Y4Zn3Sn (R-3m) by r2SCAN → mean imaginary part of the interband dielectric function from 800 to 2500 nm 24